## K2LaYO4 (P2/m)
DFT-PBEsol results
hole mass (harmonic mean over directions): 1.149 m_e
shear modulus (Hill average): 44.45 GPa
Young's modulus (Hill average): 112.2 GPa
Poisson's ratio (Hill average): 0.262
longitudinal speed of sound in a polycrystal: 5.516 km/s

## ScIn2AlN4 (Amm2)
MGGAC results
remark: doubtful
hole mass (harmonic mean over directions): 1.219 m_e